MACE-MPA-0 (machine-learned potential) run on ordered W₀.₂Mo₀.₈C (space group Amm2), -1.6% biaxial strain in the (001) plane finished: volume per atom = 10 Å³ per atom